Simulation summary

| Crystal | Symmetry | Case | Functional | Remark | Result | experimental value |
|---|---|---|---|---|---|---|
| Au₂VSb | Pmmn, orthorhombic | - | r²SCAN+rVV10 | - | crystal density 12.55 g/cm^3; energy above the convex hull of competing phases 12 meV atom⁻¹; cohesive energy 3.97 eV/atom; DOS at E_F 0.35 per eV per atom | - |
| Mn₄NiIrAs | P4/mmm, tetragonal | double counting: fixed, kelvin: 600 | r²SCAN+DMFT at 600 K with a fixed double counting, paramagnetic | - | DMFT-calculated electronic gap of the paramagnet 0.0 eV; largest long-lived local moment along one axis in paramagnetic DMFT 3.46 μB; maximum instantaneous local moment along a single axis (DMFT) 3.64 μB | - |
| Ta5Re2Os8Al5 | P4/mmm | - | r²SCAN | - | bulk elastic modulus 276 GPa | - |
| ScCoNi₃As₄ | P3m1, trigonal | - | r²SCAN+rVV10 | the magnetic order is undecided | largest site-resolved magnetic moment 0.74 μB; J_s 0.00 T; absolute value of the spin polarization at E_F 0.00 %; ferromagnetic stabilization energy relative to the lowest competing magnetic order -3.6 meV per magnetic atom | - |
| Sc₆Rh₈Ir₈Si₇ | Fm3̄m, cubic | - | r²SCAN | - | formation energy per atom -0.95 eV/atom | - |
| Nb₂N₃ | Immm, orthorhombic | - | r²SCAN | - | mean atomic volume 12.1 Å³ per atom | - |
| Al₃O₅ | P1̄, triclinic | - | r²SCAN | - | largest site-resolved magnetic moment 0.56 μB; J_s 0.00 T; ferromagnetic stabilization energy relative to the lowest competing magnetic order -34 meV per magnetic atom | - |
| Sc2HfN | P63/mmc | - | r²SCAN | the magnetic order is undecided | largest site-resolved magnetic moment 0.40 μB; J_s 0.13 T; absolute value of the spin polarization at E_F 11 %; ferromagnetic stabilization energy relative to the lowest competing magnetic order 0.0 meV per magnetic atom | - |
| RbSmGaH₇ | I4/mmm, tetragonal | - | r²SCAN | - | mean atomic volume 16.7 Å³ per atom | - |
| CaAg₂HfO₄ | C2/c, monoclinic | - | r²SCAN | - | formation energy per atom -2.32 eV/atom | - |
| Li₃C₂Br | Cm, monoclinic | - | r²SCAN | - | bulk elastic modulus 25 GPa | - |
| Zn₂CrS₄ | Pmn2₁, orthorhombic | - | r²SCAN+rVV10 | - | largest site-resolved magnetic moment 2.72 μB; J_s 0.00 T; ferromagnetic stabilization energy relative to the lowest competing magnetic order -7 meV per magnetic atom | - |
| akimotoite (MgSiO3) | R-3 | - | r²SCAN | - | crystal density 3.80 g/cm^3; energy above the convex hull of competing phases 109 meV atom⁻¹; cohesive energy 5.94 eV/atom | density 3.807 g/cm³ (ilmenite, 298 K) |
| CuGa₃Rh₂S₈ | C2/m, monoclinic | without spin polarization | r²SCAN+rVV10 | - | crystal density 4.56 g/cm^3; cohesive energy 4.27 eV/atom | - |
| Ni₂MoSe₅ | P2/c, monoclinic | - | r²SCAN+rVV10 | - | formation energy per atom -0.47 eV/atom | - |
| MnAl₃Ge | P2₁, monoclinic | - | r²SCAN | - | crystal density 4.61 g/cm^3; energy above the convex hull of competing phases 93 meV atom⁻¹; cohesive energy 3.66 eV/atom; DOS at E_F 0.24 per eV per atom | - |
| BaSO₄ | P4̄3m, cubic | (110) surface plane | r²SCAN | perhaps lowered by a distortion | γ_surf 0.49 J m⁻² | - |
| ZrV₂O₅ | Cmc2₁, orthorhombic | - | r²SCAN+U | - | largest site-resolved magnetic moment 1.52 μB; J_s 0.00 T; ferromagnetic stabilization energy relative to the lowest competing magnetic order -4 meV per magnetic atom | - |
| Cu₂Mo₂O₅ | Pmma, orthorhombic | - | r²SCAN | - | mean atomic volume 12.8 Å³ per atom | - |
| MgMn₂Rh₂P₄ | P2₁/m, monoclinic | - | r²SCAN+rVV10 | - | crystal density 5.94 g/cm^3; energy above the convex hull of competing phases 121 meV atom⁻¹; cohesive energy 4.46 eV/atom; DOS at E_F 0.39 per eV per atom | - |
| Y₂Si | I4/mmm, tetragonal | - | r²SCAN | - | mean atomic volume 27.4 Å³ per atom | - |
| ZnFe₄GaO₈ | R3m, rhombohedral | - | r²SCAN+U | - | mean atomic volume 10.7 Å³ per atom | - |
| orthorhombic BeSiN₂ | Pna2₁, orthorhombic | - | diffusion Monte Carlo on cohesion (with LDA's fixed nodes) | - | DMC cohesive energy 5.87 eV/atom | - |
| Ba₃MoTc₂O₉ | P6₃/mmc, hexagonal | double counting: following, bands: r2scan, kelvin: 600 | r²SCAN+DMFT at 600 K | - | magnetic-ion PDOS normalized to the total DOS at the poorer DMFT gap edge (0 when the gap is absent or determined by a wide band) 0.00 % | - |
| GdSc₄Fe₅ | P4/m, tetragonal | - | r²SCAN | - | mean atomic volume 17.9 Å³ per atom | - |
| Cu₅Si₂ | P4/mmm, tetragonal | - | r²SCAN | - | mean atomic volume 12.4 Å³ per atom | - |
| InHf₃N₅ | C2/m, monoclinic | - | r²SCAN | - | mean atomic volume 13.2 Å³ per atom | - |
| NaReSiO6 | P-1 | - | r²SCAN+rVV10 | - | crystal density 4.26 g/cm^3; energy above the convex hull of competing phases 41 meV atom⁻¹; cohesive energy 5.76 eV/atom | - |
| W₂NiC₂ | Imm2, orthorhombic | - | r²SCAN | the magnetic order is undecided | largest site-resolved magnetic moment 0.42 μB; J_s 0.13 T; absolute value of the spin polarization at E_F 7 %; ferromagnetic stabilization energy relative to the lowest competing magnetic order 2 meV per magnetic atom | - |
| Mg₂WO₅ | P1̄, triclinic | without spin polarization | r²SCAN+U | - | formation energy per atom -2.71 eV/atom | - |
| MgNi3C | Pm-3m | - | PBEsol | - | rigidity modulus 61 GPa; elastic modulus 166 GPa | - |
| LaPd₂VO₆ | P4₂/mcm, tetragonal | - | r²SCAN | - | crystal density 6.42 g/cm^3; energy above the convex hull of competing phases 283 meV atom⁻¹; cohesive energy 5.31 eV/atom; DOS at E_F 0.29 per eV per atom | - |